r2SCAN run on HfNb3Sn2 (Amm2) finished: average nearest-neighbor distance around Hf (CN = 14) = 3.155 Å
r2SCAN run on HfNb5Pd2 (Immm, No. 71) finished: average nearest-neighbor distance around Hf (CN = 14) = 3.087 Å